Within HSE03+SOC, MgSc$_2$Ir (P4/mmm) (at the lattice parameters of MgSc$_2$Ni) is found to have a calculated energy gap of 0.00 eV.